DFT results

Cs₂FBr (R-3m, No. 166) / r2SCAN / lowest ω_opt(Γ) (< 0 if imaginary): 48.53 cm-1